Computed values

- YBi3O6 [Ia-3], (111) surface: r2SCAN ionization energy 5.1 eV